Relaxed structures from a DFT study of Hf at the Σ19 (116)[1-10] symmetric tilt grain boundary in bcc Mo

They can include metastable forms and reference structures, such as a clean host or a free molecule. Learned potentials proposed many of the starting structures, and made any amorphous part.

A periodic cell (HfMo108), relaxed in r2SCAN with the first 14 atoms held:
109
Lattice="4.4559 6.867 0 -4.4559 6.867 0 0 0 28.1963" pbc="T T T"
Mo 1.114 2.808 0.49
Mo -1.114 4.983 0.503
Mo 1.114 9.675 0.49
Mo -1.114 11.85 0.503
Mo -3.342 7.111 1.03
Mo 1.114 7.111 1.03
Mo -1.114 2.448 1.872
Mo -1.114 9.315 1.872
Mo -1.114 6.894 26.593
Mo 3.342 6.894 26.593
Mo 1.114 4.845 27.133
Mo 1.114 11.712 27.133
Mo -1.114 2.544 27.307
Mo -1.114 9.411 27.307
Mo 1.115 4.705 2.186
Mo 1.116 11.571 2.186
Mo -1.113 6.809 2.617
Mo 3.343 6.808 2.617
Mo 1.114 2.086 3.301
Mo 1.116 8.952 3.301
Mo -1.114 4.306 3.714
Mo -1.113 11.173 3.712
Mo -3.341 6.458 4.201
Mo 1.114 6.457 4.2
Mo -1.113 1.748 4.778
Mo -1.113 8.615 4.777
Mo 1.114 3.936 5.248
Mo 1.116 10.803 5.248
Mo -1.113 6.108 5.726
Mo 3.343 6.107 5.727
Mo -3.341 8.263 6.274
Mo 1.115 8.263 6.274
Mo -1.113 3.57 6.771
Mo -1.113 10.444 6.765
Mo -3.34 5.745 7.266
Mo 1.113 5.744 7.266
Mo -1.113 7.906 7.797
Mo 3.343 7.902 7.799
Mo 1.116 3.214 8.299
Mo 1.114 10.082 8.299
Mo -1.113 5.38 8.79
Mo 3.343 5.388 8.795
Mo -3.336 7.557 9.302
Mo 1.11 7.557 9.302
Mo -1.113 2.841 9.836
Mo -1.112 9.736 9.821
Mo 1.112 5.024 10.278
Mo 1.119 11.892 10.278
Mo 3.344 7.193 10.848
Mo -1.112 7.216 10.852
Mo 1.117 2.495 11.355
Mo 1.115 9.361 11.356
Mo -1.112 4.684 11.8
Mo -1.113 11.594 11.83
Mo -3.268 6.873 12.312
Mo 1.044 6.871 12.311
Mo -1.114 1.939 12.943
Mo -1.112 9.022 12.908
Mo 1.058 4.337 13.201
Mo 1.172 11.206 13.2
Mo 1.219 1.943 14.633
Mo -1.112 3.779 14.627
Hf -1.112 6.516 14.626
Mo 2.105 6.531 14.626
Mo 1.012 8.81 14.632
Mo -1.112 10.954 14.626
Mo 0.126 13.398 14.626
Mo 1.057 4.361 16.058
Mo 1.175 11.226 16.057
Mo -1.111 1.962 16.313
Mo -1.113 9.043 16.348
Mo -3.268 6.905 16.949
Mo 1.042 6.906 16.947
Mo -1.113 4.723 17.448
Mo -1.113 11.635 17.412
Mo 1.116 2.539 17.908
Mo 1.114 9.407 17.908
Mo 3.342 7.237 18.406
Mo -1.113 7.261 18.401
Mo 1.111 5.075 18.981
Mo 1.12 11.942 18.981
Mo -1.112 2.894 19.416
Mo -1.113 9.789 19.428
Mo -3.336 7.613 19.955
Mo 1.111 7.614 19.955
Mo 3.343 5.446 20.449
Mo -1.113 5.438 20.455
Mo 1.116 3.285 20.965
Mo 1.113 10.151 20.965
Mo -1.113 7.973 21.447
Mo 3.343 7.97 21.446
Mo -3.34 5.823 22.006
Mo 1.114 5.823 22.006
Mo -1.113 3.644 22.477
Mo -1.113 10.516 22.484
Mo -3.341 8.346 22.983
Mo 1.115 8.347 22.983
Mo -1.114 6.181 23.505
Mo 3.343 6.18 23.503
Mo 1.113 4.023 24.024
Mo 1.115 10.89 24.024
Mo -1.114 1.819 24.448
Mo -1.114 8.685 24.449
Mo -3.341 6.549 25.072
Mo 1.114 6.549 25.072
Mo -1.113 4.415 25.534
Mo -1.114 11.282 25.536
Mo 1.114 2.175 25.949
Mo 1.115 9.043 25.949

A periodic cell (Mo108), relaxed in r2SCAN with the first 14 atoms held:
108
Lattice="4.4559 6.867 0 -4.4559 6.867 0 0 0 28.1963" pbc="T T T"
Mo 1.114 2.808 0.49
Mo -1.114 4.983 0.503
Mo 1.114 9.675 0.49
Mo -1.114 11.85 0.503
Mo -3.342 7.111 1.03
Mo 1.114 7.111 1.03
Mo -1.114 2.448 1.872
Mo -1.114 9.315 1.872
Mo -1.114 6.894 26.593
Mo 3.342 6.894 26.593
Mo 1.114 4.845 27.133
Mo 1.114 11.712 27.133
Mo -1.114 2.544 27.307
Mo -1.114 9.411 27.307
Mo 1.115 4.703 2.187
Mo 1.115 11.569 2.187
Mo -1.113 6.807 2.617
Mo 3.343 6.806 2.62
Mo 1.115 2.082 3.303
Mo 1.114 8.949 3.303
Mo -1.114 4.301 3.715
Mo -1.114 11.169 3.715
Mo -3.342 6.452 4.204
Mo 1.114 6.451 4.204
Mo -1.114 1.742 4.781
Mo -1.114 8.61 4.778
Mo 1.115 3.928 5.25
Mo 1.115 10.794 5.25
Mo -1.113 6.098 5.725
Mo 3.342 6.098 5.732
Mo -3.342 8.252 6.279
Mo 1.116 8.252 6.278
Mo -1.113 3.56 6.773
Mo -1.114 10.434 6.769
Mo -3.342 5.734 7.271
Mo 1.115 5.734 7.271
Mo -1.113 7.894 7.796
Mo 3.342 7.89 7.809
Mo 1.115 3.202 8.303
Mo 1.114 10.069 8.303
Mo -1.114 5.369 8.777
Mo 3.342 5.38 8.802
Mo -3.341 7.542 9.311
Mo 1.114 7.542 9.31
Mo -1.113 2.82 9.841
Mo -1.113 9.716 9.826
Mo 1.113 5.007 10.28
Mo 1.117 11.874 10.28
Mo -1.113 7.193 10.836
Mo 3.344 7.177 10.884
Mo 1.114 2.458 11.361
Mo 1.116 9.324 11.362
Mo -1.113 4.665 11.758
Mo -1.113 11.572 11.823
Mo -3.257 6.854 12.327
Mo 1.031 6.852 12.327
Mo -1.113 8.967 12.911
Mo -1.114 2.041 13.023
Mo 1.08 4.282 13.184
Mo 1.149 11.15 13.184
Mo 1.174 1.95 14.636
Mo -1.113 4.17 14.623
Mo 2.116 6.52 14.626
Mo 1.056 8.817 14.637
Mo -1.113 10.917 14.624
Mo 0.113 13.387 14.626
Mo 1.077 4.314 16.072
Mo 1.153 11.181 16.072
Mo -1.112 2.073 16.228
Mo -1.113 8.999 16.349
Mo -3.261 6.894 16.935
Mo 1.035 6.896 16.934
Mo -1.114 11.619 17.417
Mo -1.113 4.715 17.488
Mo 1.113 2.512 17.903
Mo 1.116 9.379 17.903
Mo -1.113 7.248 18.414
Mo 3.342 7.23 18.369
Mo 1.111 5.066 18.978
Mo 1.119 11.933 18.978
Mo -1.112 2.88 19.41
Mo -1.113 9.777 19.425
Mo -3.341 7.605 19.947
Mo 1.116 7.605 19.947
Mo 3.343 5.445 20.44
Mo -1.113 5.435 20.466
Mo 1.115 3.279 20.961
Mo 1.114 10.146 20.961
Mo -1.113 7.967 21.447
Mo 3.343 7.963 21.434
Mo -3.342 5.819 22
Mo 1.116 5.818 22.001
Mo -1.113 3.638 22.474
Mo -1.113 10.512 22.479
Mo -3.342 8.341 22.979
Mo 1.116 8.341 22.979
Mo -1.113 6.176 23.504
Mo 3.343 6.176 23.498
Mo 1.114 4.019 24.021
Mo 1.115 10.886 24.021
Mo -1.113 1.816 24.445
Mo -1.113 8.683 24.448
Mo -3.341 6.546 25.068
Mo 1.115 6.547 25.069
Mo -1.113 4.413 25.532
Mo -1.113 11.28 25.532
Mo 1.115 2.174 25.947
Mo 1.114 9.041 25.947

A periodic cell (HfMo107), relaxed in r2SCAN with the first 14 atoms held:
108
Lattice="4.4559 6.867 0 -4.4559 6.867 0 0 0 28.1963" pbc="T T T"
Mo 1.114 2.808 0.49
Mo -1.114 4.983 0.503
Mo 1.114 9.675 0.49
Mo -1.114 11.85 0.503
Mo -3.342 7.111 1.03
Mo 1.114 7.111 1.03
Mo -1.114 2.448 1.872
Mo -1.114 9.315 1.872
Mo -1.114 6.894 26.593
Mo 3.342 6.894 26.593
Mo 1.114 4.845 27.133
Mo 1.114 11.712 27.133
Mo -1.114 2.544 27.307
Mo -1.114 9.411 27.307
Mo 1.115 4.705 2.201
Mo 1.115 11.572 2.201
Mo -1.114 6.811 2.639
Mo 3.343 6.811 2.639
Mo 1.115 2.09 3.319
Mo 1.114 8.957 3.319
Mo -1.113 4.305 3.734
Mo -1.114 11.172 3.736
Mo -3.342 6.46 4.227
Mo 1.115 6.461 4.227
Mo -1.112 1.753 4.807
Mo -1.112 8.62 4.804
Mo 1.117 3.94 5.28
Mo 1.115 10.807 5.28
Mo -1.112 6.112 5.764
Mo 3.344 6.113 5.765
Mo -3.341 8.268 6.312
Mo 1.117 8.268 6.312
Mo -1.112 3.578 6.809
Mo -1.112 10.444 6.814
Mo -3.341 5.751 7.31
Mo 1.116 5.751 7.309
Mo -1.112 7.906 7.85
Mo 3.344 7.907 7.859
Mo 1.116 3.218 8.347
Mo 1.116 10.085 8.347
Mo -1.111 5.39 8.843
Mo 3.344 5.391 8.847
Mo -3.343 7.561 9.373
Mo 1.121 7.561 9.373
Mo -1.111 2.863 9.877
Mo -1.111 9.723 9.897
Mo 1.121 5.057 10.338
Mo 1.112 11.924 10.337
Mo -1.111 7.2 10.924
Mo 3.345 7.213 10.962
Mo 1.123 2.488 11.418
Mo 1.111 9.355 11.419
Mo -1.112 4.711 11.845
Mo -1.112 11.588 11.852
Mo -3.314 6.873 12.485
Mo 1.092 6.874 12.486
Mo -1.112 2.122 12.963
Mo -1.112 8.878 13.005
Mo 1.138 4.377 13.234
Mo 1.094 11.242 13.235
Mo 1.083 1.862 14.607
Mo -1.111 4.058 14.6
Mo 1.151 8.731 14.608
Mo -1.112 10.737 14.603
Hf 3.344 6.55 14.683
Mo -1.111 6.6 15.09
Mo 1.127 4.414 15.991
Mo 1.105 11.282 15.991
Mo -1.112 2.161 16.297
Mo -1.111 8.986 16.335
Mo -3.312 6.907 16.773
Mo 1.087 6.907 16.773
Mo -1.112 4.74 17.422
Mo -1.112 11.63 17.4
Mo 1.112 2.55 17.847
Mo 1.119 9.417 17.847
Mo -1.113 7.254 18.326
Mo 3.343 7.264 18.308
Mo 1.118 5.107 18.916
Mo 1.114 11.974 18.916
Mo -1.112 2.922 19.387
Mo -1.112 9.792 19.378
Mo -3.345 7.623 19.881
Mo 1.121 7.622 19.882
Mo -1.113 5.462 20.412
Mo 3.344 5.46 20.41
Mo 1.114 3.293 20.921
Mo 1.116 10.159 20.921
Mo -1.113 7.981 21.406
Mo 3.343 7.982 21.403
Mo -3.342 5.833 21.964
Mo 1.117 5.833 21.964
Mo -1.113 3.657 22.45
Mo -1.113 10.526 22.447
Mo -3.34 8.355 22.948
Mo 1.115 8.355 22.948
Mo -1.113 6.19 23.476
Mo 3.343 6.19 23.475
Mo 1.115 4.03 23.998
Mo 1.115 10.897 23.998
Mo -1.113 1.825 24.426
Mo -1.113 8.693 24.428
Mo -3.341 6.554 25.049
Mo 1.115 6.554 25.049
Mo -1.113 4.419 25.523
Mo -1.113 11.286 25.522
Mo 1.115 2.178 25.932
Mo 1.114 9.044 25.933

A periodic cell (HfMo107), relaxed in r2SCAN with the first 14 atoms held:
108
Lattice="4.4559 6.867 0 -4.4559 6.867 0 0 0 28.1963" pbc="T T T"
Mo 1.114 2.808 0.49
Mo -1.114 4.983 0.503
Mo 1.114 9.675 0.49
Mo -1.114 11.85 0.503
Mo -3.342 7.111 1.03
Mo 1.114 7.111 1.03
Mo -1.114 2.448 1.872
Mo -1.114 9.315 1.872
Mo -1.114 6.894 26.593
Mo 3.342 6.894 26.593
Mo 1.114 4.845 27.133
Mo 1.114 11.712 27.133
Mo -1.114 2.544 27.307
Mo -1.114 9.411 27.307
Mo 1.114 4.684 2.202
Mo 1.114 11.551 2.202
Mo -1.114 6.785 2.633
Mo 3.341 6.786 2.633
Mo 1.114 2.045 3.313
Mo 1.114 8.911 3.316
Mo -1.114 4.259 3.735
Mo -1.114 11.126 3.735
Mo -3.342 6.404 4.226
Mo 1.113 6.404 4.227
Mo -1.114 8.548 4.794
Mo 3.343 8.548 4.794
Mo 1.115 3.86 5.277
Mo 1.115 10.725 5.275
Mo -1.112 6.026 5.754
Mo 3.341 6.026 5.754
Mo -3.341 8.164 6.311
Mo 1.115 8.165 6.316
Mo -1.115 3.472 6.803
Mo -1.112 10.338 6.803
Mo -3.341 5.636 7.304
Mo 1.115 5.635 7.306
Mo -1.106 7.786 7.84
Mo 3.337 7.786 7.84
Mo 1.115 3.084 8.341
Mo 1.115 9.951 8.336
Mo -1.11 5.259 8.81
Mo 3.34 5.259 8.81
Mo -3.34 7.396 9.372
Mo 1.116 7.406 9.401
Mo -1.119 2.689 9.871
Mo -1.105 9.556 9.871
Mo 1.116 4.894 10.325
Mo 1.115 11.745 10.305
Mo -1.131 7.027 10.938
Mo 3.363 7.027 10.938
Mo 1.115 2.223 11.364
Mo 1.116 9.137 11.428
Mo -1.103 4.53 11.743
Mo -1.122 11.396 11.743
Mo -3.341 6.685 12.569
Mo -1.159 1.913 13.085
Mo 1.115 3.913 13.115
Hf 1.116 6.589 13.052
Mo -1.067 8.779 13.087
Mo 1.115 11.018 13.138
Mo -1.079 4.294 14.504
Mo -1.146 11.163 14.504
Mo 1.116 1.958 14.665
Mo 1.115 8.958 14.738
Mo -1.15 6.798 15.218
Mo 3.379 6.798 15.217
Mo 1.115 4.626 15.885
Mo 1.116 11.469 15.901
Mo -1.103 2.38 16.299
Mo -1.123 9.247 16.299
Mo 1.115 7.114 16.74
Mo -3.341 7.093 16.782
Mo -1.107 4.941 17.392
Mo -1.12 11.808 17.392
Mo 1.114 2.73 17.821
Mo 1.114 9.605 17.847
Mo -1.11 7.433 18.34
Mo 3.338 7.433 18.339
Mo -3.342 5.255 18.886
Mo 1.114 5.256 18.878
Mo -1.113 3.073 19.375
Mo -1.114 9.94 19.375
Mo -3.341 7.758 19.872
Mo 1.115 7.758 19.862
Mo -1.112 5.594 20.409
Mo 3.342 5.594 20.409
Mo 1.114 3.415 20.909
Mo 1.114 10.283 20.916
Mo -1.113 8.102 21.409
Mo 3.341 8.102 21.408
Mo -3.342 5.939 21.954
Mo 1.114 5.94 21.952
Mo -1.112 3.757 22.443
Mo -1.115 10.624 22.442
Mo -3.341 8.443 22.938
Mo 1.115 8.443 22.935
Mo -1.113 6.266 23.476
Mo 3.343 6.266 23.476
Mo 1.115 4.097 23.992
Mo 1.114 10.964 23.995
Mo -1.113 1.887 24.425
Mo -1.114 8.754 24.425
Mo -3.342 6.598 25.049
Mo 1.114 6.598 25.048
Mo -1.114 4.457 25.523
Mo -1.113 11.324 25.523
Mo 1.113 2.214 25.925
Mo 1.114 9.081 25.925

A periodic cell (HfMo107), relaxed in r2SCAN with the first 14 atoms held:
108
Lattice="4.4559 6.867 0 -4.4559 6.867 0 0 0 28.1963" pbc="T T T"
Mo 1.114 2.808 0.49
Mo -1.114 4.983 0.503
Mo 1.114 9.675 0.49
Mo -1.114 11.85 0.503
Mo -3.342 7.111 1.03
Mo 1.114 7.111 1.03
Mo -1.114 2.448 1.872
Mo -1.114 9.315 1.872
Mo -1.114 6.894 26.593
Mo 3.342 6.894 26.593
Mo 1.114 4.845 27.133
Mo 1.114 11.712 27.133
Mo -1.114 2.544 27.307
Mo -1.114 9.411 27.307
Mo 1.114 4.666 2.208
Mo 1.114 11.534 2.208
Mo -1.114 6.766 2.628
Mo 3.342 6.767 2.626
Mo 1.116 2.014 3.306
Mo 1.113 8.88 3.306
Mo -1.114 4.226 3.737
Mo -1.114 11.092 3.733
Mo -3.34 6.363 4.224
Mo 1.112 6.362 4.224
Mo -1.113 8.494 4.792
Mo 3.342 8.494 4.784
Mo 1.117 3.799 5.278
Mo 1.112 10.666 5.278
Mo -1.113 5.967 5.744
Mo 3.342 5.967 5.746
Mo -3.334 8.099 6.308
Mo 1.108 8.1 6.308
Mo -1.113 3.404 6.796
Mo -1.113 10.271 6.795
Mo -3.341 5.556 7.296
Mo 1.113 5.555 7.296
Mo 3.343 7.694 7.815
Mo -1.113 7.693 7.857
Mo 1.124 2.98 8.341
Mo 1.106 9.847 8.341
Mo -1.113 5.166 8.787
Mo 3.342 5.16 8.777
Mo -3.355 7.298 9.368
Mo 1.13 7.298 9.367
Mo -1.114 2.515 9.806
Mo -1.112 9.428 9.888
Mo 1.113 4.802 10.266
Mo 1.117 11.671 10.268
Mo 3.342 6.924 10.94
Hf -1.111 6.794 11.351
Mo 1.165 2.078 11.488
Mo 1.065 8.946 11.486
Mo -1.113 4.126 11.624
Mo -1.113 11.298 11.672
Mo -1.114 1.91 13.015
Mo 1.084 4.16 13.021
Mo 1.144 11.026 13.021
Mo -1.114 8.923 13.165
Mo -3.413 6.696 13.62
Mo 1.183 6.696 13.621
Mo -1.114 4.486 14.393
Mo -1.114 11.303 14.424
Mo 1.097 2.214 14.761
Mo 1.13 9.082 14.762
Mo 3.341 6.936 15.22
Mo -1.115 6.97 15.177
Mo 1.103 4.772 15.884
Mo 1.123 11.639 15.883
Mo -1.115 2.549 16.281
Mo -1.115 9.422 16.311
Mo -3.338 7.254 16.796
Mo 1.108 7.254 16.796
Mo -1.115 5.073 17.356
Mo -1.115 11.937 17.364
Mo 1.112 2.879 17.846
Mo 1.114 9.746 17.846
Mo -1.115 7.56 18.319
Mo 3.341 7.56 18.327
Mo -3.341 5.388 18.886
Mo 1.112 5.388 18.886
Mo -1.115 3.194 19.365
Mo -1.115 10.063 19.374
Mo -3.343 7.88 19.886
Mo 1.114 7.88 19.885
Mo -1.115 5.701 20.399
Mo 3.342 5.699 20.401
Mo 1.112 3.518 20.918
Mo 1.115 10.385 20.919
Mo -1.115 8.193 21.399
Mo 3.341 8.193 21.401
Mo -3.342 6.024 21.958
Mo 1.114 6.024 21.958
Mo -1.114 3.834 22.439
Mo -1.114 10.701 22.442
Mo -3.342 8.515 22.942
Mo 1.115 8.514 22.941
Mo -1.114 6.328 23.475
Mo 3.342 6.327 23.476
Mo 1.114 4.154 23.997
Mo 1.114 11.021 23.997
Mo -1.114 1.936 24.421
Mo -1.114 8.803 24.422
Mo -3.342 6.633 25.057
Mo 1.114 6.633 25.057
Mo -1.114 4.484 25.523
Mo -1.114 11.351 25.525
Mo 1.114 2.24 25.928
Mo 1.114 9.108 25.927

A periodic cell (HfMo107), relaxed in r2SCAN with the first 14 atoms held:
108
Lattice="4.4559 6.867 0 -4.4559 6.867 0 0 0 28.1963" pbc="T T T"
Mo 1.114 2.808 0.49
Mo -1.114 4.983 0.503
Mo 1.114 9.675 0.49
Mo -1.114 11.85 0.503
Mo -3.342 7.111 1.03
Mo 1.114 7.111 1.03
Mo -1.114 2.448 1.872
Mo -1.114 9.315 1.872
Mo -1.114 6.894 26.593
Mo 3.342 6.894 26.593
Mo 1.114 4.845 27.133
Mo 1.114 11.712 27.133
Mo -1.114 2.544 27.307
Mo -1.114 9.411 27.307
Mo 1.114 4.704 2.196
Mo 1.114 11.571 2.196
Mo -1.114 6.809 2.632
Mo 3.341 6.809 2.633
Mo 1.114 2.087 3.312
Mo 1.114 8.954 3.314
Mo -1.115 4.303 3.727
Mo -1.114 11.17 3.727
Mo -3.343 6.457 4.218
Mo 1.113 6.457 4.216
Mo -1.115 1.749 4.797
Mo -1.113 8.616 4.797
Mo 1.114 3.936 5.27
Mo 1.114 10.802 5.269
Mo -1.113 6.109 5.753
Mo 3.342 6.109 5.753
Mo -3.342 8.266 6.295
Mo 1.114 8.265 6.302
Mo -1.114 3.573 6.796
Mo -1.114 10.439 6.796
Mo -3.343 5.744 7.294
Mo 1.114 5.746 7.293
Mo -1.114 7.9 7.837
Mo 3.342 7.9 7.837
Mo 1.114 3.211 8.33
Mo 1.114 10.076 8.334
Mo -1.111 5.383 8.828
Mo 3.339 5.383 8.827
Mo -3.342 7.558 9.334
Mo 1.114 7.551 9.358
Mo -1.111 2.855 9.865
Mo -1.116 9.722 9.865
Mo 1.114 5.045 10.316
Mo 1.114 11.925 10.322
Mo -1.098 7.194 10.908
Mo 3.327 7.194 10.908
Mo 1.115 2.466 11.402
Mo 1.114 9.351 11.419
Mo -1.109 4.708 11.829
Mo -1.121 11.575 11.829
Mo -3.343 6.821 12.359
Mo 1.114 6.837 12.473
Mo -1.169 2.047 12.957
Mo -1.059 8.913 12.957
Mo 1.114 4.366 13.221
Mo 1.113 11.242 13.226
Hf 1.114 1.763 14.601
Mo -1.107 4.011 14.598
Mo 1.115 8.728 14.583
Mo -1.12 10.879 14.597
Mo -1.085 6.579 15.132
Mo 3.313 6.58 15.131
Mo 1.114 4.401 15.99
Mo 1.114 11.259 15.976
Mo -1.15 2.126 16.341
Mo -1.078 8.994 16.34
Mo 1.113 6.872 16.759
Mo -3.342 6.861 16.851
Mo -1.108 4.734 17.438
Mo -1.12 11.601 17.438
Mo 1.114 9.408 17.845
Mo 1.114 2.531 17.863
Mo -1.102 7.246 18.351
Mo 3.33 7.246 18.351
Mo 1.114 5.092 18.934
Mo 1.114 11.967 18.918
Mo -1.113 2.916 19.407
Mo -1.114 9.783 19.407
Mo -3.341 7.613 19.904
Mo 1.114 7.606 19.882
Mo -1.113 5.454 20.429
Mo 3.341 5.454 20.429
Mo 1.114 3.283 20.934
Mo 1.114 10.148 20.928
Mo -1.115 7.976 21.423
Mo 3.343 7.976 21.423
Mo -3.341 5.827 21.971
Mo 1.114 5.829 21.974
Mo -1.113 3.656 22.464
Mo -1.114 10.523 22.463
Mo -3.342 8.351 22.957
Mo 1.114 8.351 22.952
Mo -1.113 6.187 23.484
Mo 3.342 6.186 23.484
Mo 1.114 4.027 24.004
Mo 1.114 10.893 24.006
Mo -1.114 1.823 24.436
Mo -1.113 8.69 24.436
Mo -3.341 6.552 25.053
Mo 1.115 6.552 25.054
Mo -1.114 4.42 25.53
Mo -1.112 11.287 25.53
Mo 1.114 2.178 25.936
Mo 1.114 9.043 25.934

A periodic cell (HfMo107), relaxed in r2SCAN with the first 14 atoms held:
108
Lattice="4.4559 6.867 0 -4.4559 6.867 0 0 0 28.1963" pbc="T T T"
Mo 1.114 2.808 0.49
Mo -1.114 4.983 0.503
Mo 1.114 9.675 0.49
Mo -1.114 11.85 0.503
Mo -3.342 7.111 1.03
Mo 1.114 7.111 1.03
Mo -1.114 2.448 1.872
Mo -1.114 9.315 1.872
Mo -1.114 6.894 26.593
Mo 3.342 6.894 26.593
Mo 1.114 4.845 27.133
Mo 1.114 11.712 27.133
Mo -1.114 2.544 27.307
Mo -1.114 9.411 27.307
Mo 1.113 4.691 2.193
Mo 1.115 11.557 2.193
Mo -1.115 6.791 2.63
Mo 3.341 6.79 2.629
Mo 1.113 2.054 3.308
Mo 1.115 8.92 3.308
Mo -1.114 4.269 3.727
Mo -1.114 11.137 3.729
Mo -3.343 6.417 4.217
Mo 1.114 6.417 4.217
Mo -1.113 8.565 4.787
Mo 3.342 8.565 4.792
Mo 1.115 3.88 5.261
Mo 1.114 10.747 5.261
Mo -1.114 6.044 5.749
Mo 3.342 6.046 5.746
Mo -3.34 8.189 6.296
Mo 1.113 8.188 6.296
Mo -1.114 3.489 6.797
Mo -1.114 10.359 6.792
Mo -3.342 5.661 7.287
Mo 1.115 5.661 7.288
Mo -1.113 7.812 7.818
Mo 3.343 7.806 7.841
Mo 1.115 3.115 8.316
Mo 1.114 9.982 8.316
Mo -1.113 5.289 8.812
Mo 3.343 5.283 8.801
Mo -3.352 7.434 9.352
Mo 1.127 7.435 9.352
Mo -1.113 2.728 9.881
Mo -1.113 9.587 9.863
Mo 1.121 4.919 10.291
Mo 1.109 11.786 10.291
Mo -1.113 7.031 10.851
Mo 3.344 7.044 10.94
Mo 1.079 2.309 11.378
Mo 1.152 9.176 11.378
Mo -1.113 4.573 11.784
Mo -1.113 11.429 11.769
Mo -3.373 6.723 12.513
Mo 1.148 6.724 12.513
Mo -1.113 1.959 13.095
Hf -1.113 8.714 13.087
Mo 1.126 4.169 13.152
Mo 1.103 11.037 13.152
Mo -1.113 4.207 14.543
Mo -1.113 11.091 14.564
Mo 1.052 1.963 14.707
Mo 1.178 8.83 14.707
Mo 3.343 6.702 15.215
Mo -1.113 6.688 15.299
Mo 1.118 4.532 15.941
Mo 1.112 11.399 15.941
Mo -1.113 2.3 16.306
Mo -1.113 9.152 16.319
Mo -3.353 7.029 16.788
Mo 1.127 7.028 16.789
Mo -1.114 4.888 17.416
Mo -1.113 11.744 17.432
Mo 1.117 2.673 17.859
Mo 1.111 9.54 17.859
Mo -1.114 7.378 18.373
Mo 3.342 7.374 18.355
Mo -3.344 5.204 18.91
Mo 1.117 5.204 18.91
Mo -1.113 3.021 19.389
Mo -1.113 9.887 19.394
Mo -3.341 7.711 19.884
Mo 1.114 7.711 19.885
Mo -1.113 5.55 20.426
Mo 3.342 5.552 20.43
Mo 1.115 3.375 20.93
Mo 1.115 10.242 20.93
Mo -1.113 8.066 21.426
Mo 3.342 8.065 21.422
Mo -3.341 5.906 21.968
Mo 1.115 5.906 21.968
Mo -1.113 3.726 22.456
Mo -1.113 10.593 22.455
Mo -3.342 8.415 22.949
Mo 1.116 8.415 22.949
Mo -1.113 6.241 23.485
Mo 3.343 6.241 23.487
Mo 1.115 4.076 24.003
Mo 1.116 10.943 24.004
Mo -1.113 1.867 24.433
Mo -1.113 8.734 24.435
Mo -3.341 6.584 25.054
Mo 1.115 6.584 25.054
Mo -1.113 4.445 25.528
Mo -1.113 11.313 25.529
Mo 1.114 2.203 25.931
Mo 1.114 9.069 25.931

A periodic cell (HfMo107), relaxed in r2SCAN with the first 14 atoms held:
108
Lattice="4.4559 6.867 0 -4.4559 6.867 0 0 0 28.1963" pbc="T T T"
Mo 1.114 2.808 0.49
Mo -1.114 4.983 0.503
Mo 1.114 9.675 0.49
Mo -1.114 11.85 0.503
Mo -3.342 7.111 1.03
Mo 1.114 7.111 1.03
Mo -1.114 2.448 1.872
Mo -1.114 9.315 1.872
Mo -1.114 6.894 26.593
Mo 3.342 6.894 26.593
Mo 1.114 4.845 27.133
Mo 1.114 11.712 27.133
Mo -1.114 2.544 27.307
Mo -1.114 9.411 27.307
Mo 1.114 4.685 2.197
Mo 1.114 11.552 2.198
Mo -1.114 6.785 2.633
Mo 3.341 6.785 2.63
Mo 1.114 2.043 3.308
Mo 1.113 8.911 3.308
Mo -1.114 4.259 3.731
Mo -1.114 11.126 3.731
Mo -3.342 6.404 4.22
Mo 1.114 6.404 4.22
Mo -1.113 8.548 4.792
Mo 3.342 8.548 4.794
Mo 1.113 3.862 5.268
Mo 1.116 10.728 5.268
Mo 3.342 6.028 5.749
Mo -1.114 6.028 5.752
Mo -3.342 8.17 6.3
Mo 1.115 8.169 6.3
Mo -1.113 3.471 6.797
Mo -1.113 10.338 6.796
Mo -3.341 5.639 7.289
Mo 1.115 5.639 7.289
Mo -1.113 7.778 7.842
Mo 3.343 7.78 7.844
Mo 1.115 3.079 8.325
Mo 1.114 9.947 8.325
Mo -1.113 5.255 8.81
Mo 3.343 5.259 8.799
Mo -3.339 7.405 9.367
Mo 1.114 7.405 9.367
Mo -1.112 2.684 9.867
Mo -1.113 9.552 9.857
Mo 1.116 4.901 10.28
Mo 1.115 11.768 10.28
Mo -1.112 7.027 10.954
Mo 3.344 7.017 10.952
Mo 1.103 2.255 11.399
Mo 1.127 9.122 11.399
Mo -1.113 11.347 11.708
Mo -1.113 4.52 11.753
Mo -3.368 6.683 12.537
Mo 1.143 6.682 12.537
Mo -1.114 1.915 13.107
Mo 1.054 4.128 13.105
Mo -1.113 8.788 13.065
Mo 1.175 10.995 13.105
Mo -1.113 4.254 14.538
Hf -1.114 11.244 14.466
Mo 1.138 2.015 14.663
Mo 1.091 8.882 14.663
Mo -1.114 6.782 15.191
Mo 3.341 6.925 15.289
Mo 1.067 4.599 15.944
Mo 1.161 11.465 15.944
Mo -1.114 2.348 16.319
Mo -1.114 9.202 16.315
Mo -3.336 7.091 16.78
Mo 1.108 7.091 16.78
Mo -1.115 4.936 17.407
Mo -1.114 11.791 17.394
Mo 1.111 2.718 17.846
Mo 1.116 9.585 17.846
Mo -1.115 7.426 18.328
Mo 3.341 7.421 18.37
Mo -3.345 5.252 18.911
Mo 1.116 5.252 18.91
Mo -1.114 3.063 19.385
Mo -1.114 9.937 19.395
Mo -3.339 7.752 19.874
Mo 1.111 7.752 19.875
Mo -1.114 5.584 20.42
Mo 3.342 5.588 20.415
Mo 1.116 3.409 20.922
Mo 1.111 10.275 20.922
Mo -1.114 8.093 21.409
Mo 3.342 8.098 21.42
Mo -3.344 5.934 21.966
Mo 1.116 5.934 21.966
Mo -1.114 3.752 22.451
Mo -1.114 10.618 22.454
Mo -3.341 8.437 22.942
Mo 1.114 8.438 22.942
Mo -1.113 6.262 23.483
Mo 3.343 6.261 23.48
Mo 1.114 4.093 23.999
Mo 1.115 10.96 23.999
Mo -1.114 1.884 24.431
Mo -1.114 8.751 24.428
Mo -3.341 6.596 25.054
Mo 1.113 6.596 25.055
Mo -1.113 4.455 25.527
Mo -1.113 11.323 25.528
Mo 1.114 2.213 25.928
Mo 1.114 9.079 25.929
